the reaction Ir(EtCp)(chd)* + O* → Ir(EtCp)* + cyclo[CH(O)CHCH2CH2CHCH]* on Ir(111) precovered with 7.4 O per nm², 1.61 nm² cell, chd: 1,3-cyclohexadiene; optB88-vdW//rev-vdW-DF2 (remark: the same calculation in rev-vdW-DF2 missed its lab check on clean surfaces' barriers; includes a transfer of charge that depends on the cell, and is probably overstated; an adsorbed state may be short-lived; DFT didn't follow the whole path); activation barrier from the separately adsorbed reactants 1.32 eV
hydrogen abstraction from H₂O* by hfac* yielding OH* and Hhfac* on the (100) face of rhodium, Hhfac: hexafluoroacetylacetone (enol), hfac: hexafluoroacetylacetonate; rev-vdW-DF2 (remark: this method missed its lab check; a lower minimum lies just before the saddle); activation barrier from the separately adsorbed reactants 0.03 eV
reaction MoO2(acac)2* + O* → MoO2(CH3C(O)CC(CH3)O)(acac)* + OH* on Mo(110) precovered with 4.6 O per nm², 1.75 nm² cell, acac: acetylacetonate; rev-vdW-DF2 (remark: this method missed its lab check on clean surfaces' barriers); activation barrier from the separately adsorbed reactants 1.27 eV